CdCl2 (space group P-4m2), In substituting for Cd, 1 in 8 by r²SCAN+D3(BJ) → net magnetic moment of the simulation cell (spin only) 1 Bohr magnetons, largest single-site spin moment (m_max) 0.251 Bohr magnetons